First-principles data

When monoclinic Sr₂CuPbTe₄ (P2/m) is calculated with HSE, the calculated E_gap is 0.00 eV.

We ran GGA-PBEsol on TlSiP (R3m) (on the lattice of AlSiP) and found that its electronic DOS in a window of about ±0.2 eV centered on the Fermi energy is 0.071 states/eV per atom.

When orthorhombic Mo₄Pt₃Ir (Cmm2) is calculated with PET-OMat-S (machine-learned potential), the E_f is -0.35 eV/atom.

We ran GGA-PBEsol on Zn4SeS2Te (I-4) and found that its static ε_r is 10.3.